formula	space group	functional	remark	formation energy per atom [eV/atom]
intermetallic Sr2RuCuZn6	No. 12	DFT-LDA	doubtful: it includes the strain energy of another functional's geometry	-0.10